r2SCAN predicts that GaP, doped with 10^17.3 cm⁻³ Be, grown at 750 °C with anion share 0.3 has a log10 of the holes per cm³ of 17.26 and a supersaturation of -0.990 eV.
RPBE gives LaCuC [P4$_{2}$/mmc, #131] (compare: mixture) a volume in RPBE of 18.70 Å³ per atom and a formation energy in RPBE of -0.039 eV per atom.
r2SCAN predicts that InPaO4 [P4/mmm] has a magnetic moment of 0.00 μB/atom.
r2SCAN gives the (0001) face of BaScCu$_{8}$ [R$\bar{3}$m, #166] a surface energy of 0.73 J/m2.
RPBE against the same mixture predicts that K$_{3}$Bi$_{4}$Te$_{8}$ [P$\bar{3}$m1, #164] (compare: mixture) has an energy in RPBE above the mixture of its competing phases of 50 meV per atom.
r2SCAN gives ScNi$_{3}$Ru$_{3}$P$_{4}$ [P$\bar{6}$m2, #187] a volume of 12.8 Å³/atom.
r2SCAN+U gives Mn2FeNbO6 [R3] a density of 5.27 g/cm³.
r2SCAN gives YCuO$_{3}$ [P6$_{3}$/mmc, #194] a density of 5.45 g/cm³, an energy above competing phases of 77 meV/atom, a cohesive energy of 5.54 eV/atom and a states at Fermi level of 0.15 per eV per atom.